{"compound": "Zr(NMe2)4 adsorbed on amorphous Al2O3 with 7.2 OH per nm²", "system": "coverage 0.45 per nm², intact", "method": "r²SCAN+rVV10", "remark": "one small patch, and a learned potential made the glass; the surface is metastable, as it has a lower form; at best metastable, as a reacted form is lower in r2SCAN+rVV10", "shortest bond from adsorbate Zr to surface O [Å]": 2.55, "shortest bond from adsorbate N to surface Al [Å]": 1.95, "shortest H···N hydrogen-bond distance (surface O-H donor) [Å]": 2.04, "largest change in Zr–N bond distance upon adsorption [Å]": 0.262, "largest change in C–N bond distance upon adsorption [Å]": 0.024}